Within HSE06 on r2SCAN geometries (VASP), germanium occupying the silicon site at a fault with the (4,1) stacking sequence on the (0001) plane of SiC in #186 (4H, Zhdanov symbol read toward the Si-face, q = 0, referenced to its hexagonal site in bulk) (remark: not checked against measurements) is found to have a site energy at 0.3 Å from the fault center toward the cation face (cubic stacking) of 0.019 eV, a site energy E_site in cubic (ABC) stacking at a distance of 2.2 Å from the central plane of the fault in the anion-face direction of 0.018 eV and an E_site at d = 2.8 Å from the fault center (cation-face side, hexagonal layer) of 0.001 eV.
O on a lattice site in cubic diamond (C) (ground-state configuration in each charge state) was studied in hybrid DFT (HSE06) (remark: the spin is unsure), where its ΔEf (q = 0) at a hydrostatic volume change ΔV/V0 = -1.5% equals 184 meV, its ΔEf (q = 0) at a hydrostatic volume change ΔV/V0 = +1.5% equals -183 meV, its formation energy shift for q = 0 under -2% in-plane biaxial strain on (001), energetically preferred orientation equals 166 meV, its formation energy shift for q = 0 under +2% in-plane biaxial strain on (001), energetically preferred orientation equals -573 meV, its change in defect formation energy at -1% strain under uniaxial stress along [110] for charge state 0, most favorable orientation equals -58 meV and its change in defect formation energy at +1% strain under uniaxial stress along [110] for charge state 0, most favorable orientation equals -162 meV.
Within DFT (LDA), polar orthorhombic (Pca21) ZrO₂ with Sc on 6.25% of the cation sites and compensating vacancies on 1.56% of the O sites ((001) thin film under -2% biaxial strain, one quasirandom Zr₃₀Sc₂O₆₃ supercell) (remark: not checked against measurements) is found to have a theoretical band gap Eg (counting any defect levels) of 3.4 eV.
A H substitutional on O in sinoite (Si₂ON₂) was studied in hybrid DFT (HSE06) (remark: this charge state isn't settled), where its closest hydrogen–silicon distance, charge state -2 equals 1.57 Å and its H displacement from the ideal lattice site, charge state -2 equals 1.51 Å.
Within non-spin-polarized r2SCAN+rVV10//rev-vdW-DF2, *CH₃Cl → *CH₃ + *Cl over Mo(321) (remark: the same calculation in rev-vdW-DF2 missed its lab check; these minima needn't be the lowest) is found to have a forward activation energy from the local minimum immediately preceding the transition state of 0.226 eV and an Ea,rev from the local minimum directly following the TS of 2.923 eV.
Within DFT (r2SCAN), an In atom (neighbours O at 2.10, 2.11, 2.12, 2.14 and 2.36 Å; nearest metal Ga at 3.22 Å; 4.22 Å from the defect) at an O vacancy holding one H (charge 0; as H on metal; the missing O was bonded to 1 In, 1 Ga and 2 Zn; nearest metals In at 2.0 Å, In at 2.0 Å, Zn at 2.1 Å, Ga at 2.6 Å and Zn at 3.3 Å) in amorphous In-Ga-Zn-O (In:Ga:Zn = 1:1:2) (remark: not checked against measurements; a learned potential made the glass; it may ionize in a larger cell; this method's Ga and In couplings were 30 to 70% too small in two measured radicals; the isotropic part lacks core polarization; this form is never the stable one in HSE06) is found to have an A_iso(¹¹⁵In) of 173 MHz, a ¹¹⁵In A-tensor principal value (smallest by absolute value) of 171 MHz, a ¹¹⁵In hyperfine interaction along the principal axis of second-strongest coupling of 172 MHz and a ¹¹⁵In A-tensor principal value (largest by absolute value) of 177 MHz.
Trimethoxy(phenyl)silane adsorbed on bare W(110) (1.13 nm² cell) was studied in r2SCAN+rVV10 (remark: crowded by its periodic images), where its shift in the slab cell's dipole moment caused by adsorption (positive end towards vacuum counted as positive) equals 1.14 e Å, its ΔΦ equals -1.83 eV, its ΔZPE for adsorption equals -0.09 eV and its harmonic ΔS of adsorption at 250 °C and 1 bar equals -266 J/(mol K).
Within rev-vdW-DF2//r2SCAN+rVV10, the removal of one surface atom as SiF3(g) on Si₀.₅Ge₀.₅(100)(2×1) with one H per dimer atom, after H-to-F exchange of 4.9 H/nm² (simulation cell with a 1.23 nm² cross-section parallel to the surface) (remark: not checked against measurements; a rebuilt layer, which a real surface needn't reach; an upper bound; one random arrangement of the alloy) is found to have a ΔE_removal at the most favorable site found, with any ligands drawn from the surface of 2.90 eV.